Q: What does r²SCAN give for TiCoRhGe in F-43m?
A: The E_f is -0.63 eV/atom.

Q: What does r2SCAN+rVV10 give for ClNO in Pnma?
A: The E_f is -0.08 eV/atom.

Task: estimate the r2SCANh result for La4O9S3Ti3 in P4/nmm.
Answer: E_f -3.32 eV/atom

Task: estimate the r2SCAN+rVV10 result for AgBiTe2 in P3m1.
Answer: E_f -0.17 eV/atom

Task: estimate the r²SCAN result for LaS4Y3 in I4/mmm.
Answer: E_f -2.27 eV/atom

Task: estimate the r²SCAN result for In2Li3Rh in P-62m.
Answer: E_f -0.27 eV/atom

Q: What does r²SCAN give for chalcopyrite AuInS2?
A: The E_f is -0.39 eV/atom.

Q: What does r2SCANh give for cubic BaBiO3 in Fm-3m?
A: The E_f is -1.95 eV/atom.